Simulation summary

TiMo2RuN2 (Imm2), (100) surface, 4.2 Å film by PET-MAD-S 1.6 (machine-learned potential) -> specific surface energy 1.8 J/m^2